Relaxed structures from a DFT study of NiCp(NO) adsorbed on Al/Ni-terminated NiAl(110) precovered with 12.8 Al per nm²

They can include metastable forms and reference structures, such as a clean host or a free molecule. Learned potentials proposed many of the starting structures, and made any amorphous part.

A slab (Al44C5H5NNi33O), relaxed in rev-vdW-DF2 with the first 32 atoms held:
89
Lattice="9.9787 0 0 -3.3262 9.408 0 0 0 25" pbc="T T F"
Ni 0 0 6
Al 2.495 0 6
Ni 4.989 0 6
Al 7.484 0 6
Al -0.832 2.352 6
Ni 1.663 2.352 6
Al 4.158 2.352 6
Ni 6.652 2.352 6
Ni -1.663 4.704 6
Al 0.832 4.704 6
Ni 3.326 4.704 6
Al 5.821 4.704 6
Al -2.495 7.056 6
Ni 0 7.056 6
Al 2.495 7.056 6
Ni 4.989 7.056 6
Al 0.832 1.176 8.037
Ni 3.326 1.176 8.037
Al 5.821 1.176 8.037
Ni 8.316 1.176 8.037
Ni 0 3.528 8.037
Al 2.495 3.528 8.037
Ni 4.989 3.528 8.037
Al 7.484 3.528 8.037
Al -0.832 5.88 8.037
Ni 1.663 5.88 8.037
Al 4.158 5.88 8.037
Ni 6.653 5.88 8.037
Ni -1.663 8.232 8.037
Al 0.832 8.232 8.037
Ni 3.326 8.232 8.037
Al 5.821 8.232 8.037
Ni 6.636 2.332 10.036
Al 0.824 4.686 10.049
Al 2.49 7.066 10.031
Al 7.471 7.058 10.049
Al -0.832 9.405 10.04
Ni 4.994 0.015 10.079
Al 7.49 0.018 10.075
Ni 9.974 0.007 10.077
Al -0.828 2.348 10.067
Ni 1.684 2.338 10.09
Al 4.168 2.368 10.083
Ni -1.653 4.729 10.069
Ni 3.32 4.707 10.07
Al 5.804 4.701 10.057
Ni -0.015 7.04 10.053
Ni 4.972 7.075 10.075
Al 7.47 3.516 11.981
Ni 1.659 5.872 11.967
Ni -1.678 8.22 12.005
Ni 3.319 1.144 12.063
Al 0.846 1.184 12.137
Ni -0.004 3.539 12.115
Al 2.512 3.526 12.132
Al 4.158 5.906 12.117
Ni 6.644 5.884 12.062
Al 0.812 8.205 12.089
Ni 3.298 8.233 12.057
Al 5.808 8.243 12.138
Al 5.826 1.2 12.152
Ni 8.343 1.2 12.153
Ni 5.001 3.583 12.183
Al -0.833 5.88 12.219
Al 3.976 2.189 14.149
Al 0.944 4.719 14.093
Al 2.449 7.071 14.076
Al 7.465 7.102 14.09
Al 4.055 9.205 14.148
Al -0.782 9.348 14.109
Al 8.996 2.591 14.162
Al 6.157 4.674 14.175
Al -0.063 0.176 14.711
Al 3.579 4.716 14.692
Ni -1.31 5.092 14.831
N 7.452 3.461 14.993
Al 0.027 7.072 15.239
Al 6.281 1.855 15.324
O 7.084 3.006 16.415
C -1.07 5.542 17.073
H -0.551 3.385 17.152
C -0.214 4.418 17.212
H 7.823 5.507 17.158
C -0.253 6.734 17.324
C 1.09 4.87 17.526
C 1.07 6.264 17.625
H 1.964 4.234 17.658
H -0.664 7.683 17.676
H 1.92 6.902 17.861

A slab (Al44C5H5NNi33O), relaxed in rev-vdW-DF2 with the first 32 atoms held:
89
Lattice="9.9787 0 0 -3.3262 9.408 0 0 0 25" pbc="T T F"
Ni 0 0 6
Al 2.495 0 6
Ni 4.989 0 6
Al 7.484 0 6
Al -0.832 2.352 6
Ni 1.663 2.352 6
Al 4.158 2.352 6
Ni 6.652 2.352 6
Ni -1.663 4.704 6
Al 0.832 4.704 6
Ni 3.326 4.704 6
Al 5.821 4.704 6
Al -2.495 7.056 6
Ni 0 7.056 6
Al 2.495 7.056 6
Ni 4.989 7.056 6
Al 0.832 1.176 8.037
Ni 3.326 1.176 8.037
Al 5.821 1.176 8.037
Ni 8.316 1.176 8.037
Ni 0 3.528 8.037
Al 2.495 3.528 8.037
Ni 4.989 3.528 8.037
Al 7.484 3.528 8.037
Al -0.832 5.88 8.037
Ni 1.663 5.88 8.037
Al 4.158 5.88 8.037
Ni 6.653 5.88 8.037
Ni -1.663 8.232 8.037
Al 0.832 8.232 8.037
Ni 3.326 8.232 8.037
Al 5.821 8.232 8.037
Al 2.503 0.017 10.049
Ni 6.669 2.371 10.036
Al 0.832 4.707 10.04
Al -2.49 7.046 10.031
Al 2.509 7.054 10.048
Al 7.502 0.002 10.057
Al 9.137 2.335 10.083
Ni 1.643 2.365 10.09
Al 4.155 2.355 10.067
Ni 3.332 4.696 10.077
Al 5.816 4.685 10.075
Ni 8.312 4.688 10.079
Ni 5.008 7.037 10.075
Ni 0.016 7.071 10.053
Ni -3.319 9.405 10.071
Ni 1.654 9.382 10.069
Al 5.836 1.187 11.981
Ni 1.679 5.891 12.004
Ni -1.657 8.239 11.968
Al 0.815 1.177 12.132
Ni 3.331 1.164 12.115
Al 2.482 3.519 12.136
Ni 0.008 3.558 12.063
Al -0.811 5.906 12.09
Al 4.172 5.868 12.137
Ni 6.682 5.878 12.057
Ni 3.336 8.227 12.062
Al 5.821 8.205 12.117
Ni 8.305 1.119 12.183
Ni 4.963 3.502 12.154
Al 7.48 3.503 12.151
Al 0.834 8.231 12.219
Al -0.65 2.514 14.149
Al 0.784 4.761 14.107
Al 5.925 4.905 14.148
Al -2.448 7.04 14.076
Al 2.515 7.007 14.089
Al -0.942 9.391 14.094
Al 7.149 0.028 14.175
Al 4.309 2.109 14.163
Al 3.391 4.525 14.711
Al 6.401 9.395 14.692
Ni 1.312 9.015 14.832
N 5.853 1.24 14.993
Al -0.025 7.035 15.237
Al 7.024 2.847 15.324
O 6.221 1.696 16.415
C 1.076 8.556 17.075
C 3.544 0.269 17.218
H 3.878 1.304 17.161
H 2.162 8.592 17.157
C 0.261 7.362 17.322
C -1.085 9.222 17.532
C -1.062 7.827 17.626
H 1.365 0.446 17.667
H 0.675 6.411 17.668
H -1.911 7.186 17.86

A slab (Al44C5H5NNi33O), relaxed in rev-vdW-DF2 with the first 32 atoms held:
89
Lattice="9.9787 0 0 -3.3262 9.408 0 0 0 25" pbc="T T F"
Ni 0 0 6
Al 2.495 0 6
Ni 4.989 0 6
Al 7.484 0 6
Al -0.832 2.352 6
Ni 1.663 2.352 6
Al 4.158 2.352 6
Ni 6.652 2.352 6
Ni -1.663 4.704 6
Al 0.832 4.704 6
Ni 3.326 4.704 6
Al 5.821 4.704 6
Al -2.495 7.056 6
Ni 0 7.056 6
Al 2.495 7.056 6
Ni 4.989 7.056 6
Al 0.832 1.176 8.037
Ni 3.326 1.176 8.037
Al 5.821 1.176 8.037
Ni 8.316 1.176 8.037
Ni 0 3.528 8.037
Al 2.495 3.528 8.037
Ni 4.989 3.528 8.037
Al 7.484 3.528 8.037
Al -0.832 5.88 8.037
Ni 1.663 5.88 8.037
Al 4.158 5.88 8.037
Ni 6.653 5.88 8.037
Ni -1.663 8.232 8.037
Al 0.832 8.232 8.037
Ni 3.326 8.232 8.037
Al 5.821 8.232 8.037
Al 4.185 2.363 10.039
Ni 3.339 4.689 10.018
Al 5.828 4.683 10.049
Ni -0.038 7.08 10.019
Al 4.151 9.395 10.04
Al 2.472 0.001 10.07
Ni 9.972 0.008 10.081
Ni 6.683 2.345 10.073
Al -0.813 2.376 10.052
Ni 1.675 2.38 10.073
Ni -1.646 4.718 10.069
Al 0.854 4.74 10.114
Al 2.459 7.017 10.099
Ni 4.965 7.037 10.077
Al 7.468 7.069 10.062
Ni 1.655 9.379 10.067
Ni 3.348 1.249 12.008
Ni 8.303 1.198 11.982
Al 0.846 1.189 12.115
Al 5.825 1.171 12.111
Ni 5.023 3.527 12.097
Ni -0.026 3.554 12.127
Al 2.483 3.558 12.09
Al 4.099 5.845 12.066
Ni 6.641 5.845 12.052
Al -0.78 5.909 12.068
Ni -1.759 8.217 12.145
Al 0.825 8.233 12.063
Ni 3.334 8.224 12.056
Al 5.78 8.219 12.119
Al 7.496 3.54 12.162
Ni 1.648 5.849 12.723
Al 2.665 0.15 14.053
Al 7.479 0.079 14.089
Al -0.773 2.199 14.108
Al 4.148 2.291 14.122
Al 7.455 6.743 14.116
Al 5.671 4.845 14.16
Al 0.414 4.445 14.39
Al 3.277 7.133 14.351
Al 0.708 7.358 14.536
Al 3.038 4.605 14.638
Al -3.203 9.221 14.603
Al 6.663 2.484 14.787
N -0.887 6.504 15.015
O -0.579 5.248 15.685
Ni -1.441 8.161 15.993
H 2.141 1.373 17.115
C 2.024 0.326 17.385
H 9.759 0.089 17.476
C -2.559 9.044 17.55
C -0.253 8.816 17.689
H 0.812 9.031 17.655
C -2.273 7.699 17.927
C -0.853 7.561 17.995
H 6.978 6.913 18.109
H -0.322 6.631 18.19
